| compound | space group | case | theory | remark | result |
|---|---|---|---|---|---|
| adsorbate-free GaP(110) | - | etch step (*Cl)(*PCl)GaCl2 → the surface without it + GaCl3(g) (GaCl3 leaving; once the site has reacted with 3 Cl2), periodic surface cell, 1.25 nm² in area | ωB97M-V//r2SCAN+rVV10 | not checked against measurements | reaction energy including product desorption 1.26 eV |
| otherwise H-passivated Ge(001)-2×1 surface | - | reaction B2H6(g) → BH3* + BH3(g) (dissociative adsorption; one BH3 stays on the Ge atom) at the two atoms of one dimer (bare Ge and bare Sn), slab model with a 2.56 nm² lateral cell | rev-vdW-DF2//r2SCAN+rVV10 | not checked against measurements | E_ads before reaction (negative = bound) -0.29 eV; energy change on going from the separated reactants to the separated products 1.13 eV; reaction energy ΔE, separated reactants → separated products, at the most favorable site found 0.97 eV |
| 4H-SiC | - | B_C-Mg_Si complex, 4H polytype, charge -2, spin 1/2, on the quasi-cubic site of C and the quasi-cubic site of Si, about C3v symmetry, nucleus: Si with 4 C at 1.89 to 1.91 Å, 2.89 Å from the atom with the most spin | HSE06 hybrid DFT | the isotropic part lacks core polarization | eigenvalue of A(²⁹Si) closest to zero -21.1 MHz; ²⁹Si hyperfine parameter A2 (principal values ordered by magnitude) -21.1 MHz; largest-magnitude principal value of the ²⁹Si hyperfine tensor -21.8 MHz |
| CdTe (F-43m) with Al on 6.25% of the Cd sites (9.0×10²⁰ cm⁻³) | - | periodic array of neutral dopants, at the undoped r2SCAN+rVV10 lattice, no spin-orbit coupling | LAK on r2SCAN geometries | not checked against measurements | electron Fermi energy (EF − Ec) from the unperturbed host band structure at the same carrier concentration 1.097 eV; rigid-band DOS at EF of the host at the same n-type carrier concentration 5e+21 per eV per cm³ |
| GaN(10-10) terminated by one F per surface Ga atom and one H per surface N atom | - | recoil ejection of H from the surface, H bonded to 1 surface N atom and 0.65 Å lower than the highest atom, initial velocity along the outward normal, 0.99 nm² supercell, T = 0 K | r2SCAN meta-GGA | - | length of the H-N bond anchoring it to the surface prior to recoil 1.03 Å; pre-recoil Bader charge QB of the H that receives the kick 0.50 e; avg. Bader charge (bonded N neighbors, pre-kick) -1.52 e |
| rutile SnO₂ | P4₂/mnm | Sb_Sn-Zn_Sn complex, charge +1, spin 1, about C1 symmetry, nucleus: O with 2 Sn at 2.14 to 2.16 Å and 1 Zn at 2.29 Å, with the most spin | HSE06 hybrid DFT | - | ¹⁷O hyperfine coupling (Axx + Ayy + Azz)/3 -25.2 MHz; axial component of the ¹⁷O hyperfine tensor, (A∥ − A_iso)/2 -67.1 MHz; ¹⁷O quadrupole coupling constant -14.2 MHz; η 0.36; integrated spin magnetization in the atom's Voronoi volume 0.928 electrons; integrated s spin density inside the atomic PAW sphere 0.013 electrons |
| amorphous oxide with a metal composition of In:Ga:Zn = 2:3:1 | - | Ga atom (bonded to 4 O; 3.99 Å from the defect) at an O vacancy holding one H (charge +1; as H on metal; the missing O was bonded to 1 In, 2 Ga and 1 Zn; nearest metals Ga at 2.0 Å, Zn at 2.1 Å, In at 2.3 Å, Ga at 2.4 Å and Ga at 3.4 Å) | HSE06 on r2SCAN geometries | such values missed their lab check; a learned potential made the glass; includes a lasting rearrangement of the glass | C_Q(⁷¹Ga) 14.3 MHz |
| H–Si(111) (one Si–H bond per top-layer atom) | - | Si atom (in SiH3; bonded to 3 H, and to Si of the surface) of reacted SiH2 (turned into SiH3 (with H from the slab, on Si)), surface coverage 0.87 nm⁻² | r2SCAN ΔSCF on r2SCAN+rVV10 geometries | its lab check passed, but had no case like this; other products may be lower | Si 2p3/2 core-level binding energy (CLBE, from the surface's pre-adsorption vacuum level, aligned to one measured peak) 104.83 eV; EB(Si 2p3/2) − EB(substrate Si 2p3/2) 0.84 eV; Si 2p3/2 CLS in the initial-state approximation, relative to the substrate peak -0.24 eV; final-state term of ΔEB(Si 2p3/2) relative to the substrate peak 1.08 eV |
| clean Mo(110) | - | band of the rock of CH3 bonded to three Mo (the higher in wavenumber of 2 such; one mode per cell) at the reacting site after the step GaMe3 → GaMe2* + Me*, computational cell 1.1 nm² in area | DFT (PBEsol) | such values missed their lab check in r2SCAN+rVV10; the product may have lower forms | harmonic wavenumber 536 cm⁻¹ |
| wurtzite Zn0.67Mg0.33O with Ge on 4.17% of the cation sites and compensating vacancies on 4.17% of the cation sites | - | stress-free, one quasi-random Zn28Mg16Ge2O48 cell | DFT (PBEsol) | not checked against measurements | static dielectric constant perpendicular to c at fixed strain 8.20; static dielectric constant along c at fixed strain 9.58 |
| otherwise bare InP(111)A-(2 × 2) surface | - | reaction AsH3(g) + CH3* → AsH2* + CH4(g) (exchange with a surface group; the molecule's H atom bonds to the surface group's C atom, and the rest of the molecule stays on the surface) at a surface In atom, H bonded to a neighbouring P, A = 1.80 nm² per cell | r2SCAN+rVV10 | not checked against measurements | Ea from the adsorbed state 0.80 eV; TS energy vs. separated reactants 0.33 eV; reverse barrier from the adsorbed products 1.67 eV |
| Mg on Ga's site with added H near the interface of SiO2 on the polar faces of GaN | - | at a depth of 3.5 Å in GaN, measured from interface 1 between its Ga face (0001) and SiO₂ | HSE06 hybrid DFT | one site in one model; not checked against measurements | reaction energy ΔE of passivation by atom exchange with H₂ molecules, for a Fermi level in the middle of the GaN band gap (ΔE < 0 if exothermic) -0.16 eV |
| nitrogen incorporated in place of oxygen in the amorphous InGaZnO₄ network | - | O site with initial bond lengths O–Ga = 1.88 and 1.96 Å, O–Zn = 2.08 Å, O–In = 2.28 Å | DD-PBE0 | a learned potential made the glass; not checked against measurements, and a related check on crystals missed; a single hole may be bound too weakly; one site in one model; includes a lasting rearrangement of the glass | (1+/0) defect level below the bottom of the conduction band 0.71 eV; (1+/0) defect level above the top of the valence band 2.88 eV |
| monoclinic ZrO2 | P21/c | Nb on Zr's site next to Sc on Zr's site, charge -1, spin 1/2, about C1 symmetry, nucleus: Sc with 7 O at 2.07 to 2.32 Å, part of the defect, 3.87 Å from the atom with the most spin | r2SCAN on HSE06 geometries | not checked against measurements | e²qQ/h of ⁴⁵Sc -8.94 MHz |
| cubic SrTiO3 | Pm-3m | Na on Ti's site | HSE06 hybrid DFT | a further charge may be stable | highest thermodynamically stable charge state 1 e |
| amorphous oxide with a metal composition of In:Ga:Zn = 3:1:1 | - | In atom (bonded to 5 O; 3.69 Å from the defect) at an O vacancy holding one H (charge -1; as H on metal; the missing O was bonded to 2 In and 2 Zn; nearest metals Zn at 1.9 Å, In at 2.2 Å, In at 2.3 Å, Zn at 2.3 Å and Zn at 3.0 Å) | r2SCAN meta-GGA | not checked against measurements; a learned potential made the glass; it may ionize in a larger cell; metals trap two of the electrons, and in HSE06 such forms are almost never as stable as charge +1; without the cell's charged background, about 0.2 eV higher per unit of positive charge; with the core hole its sign may differ | In 1s XPS binding energy shift (initial-state approximation) referenced to the mean of all In sites in the defect-free film -0.17 eV; defect-induced initial-state shift in the In 1s binding energy of the same atom -0.14 eV |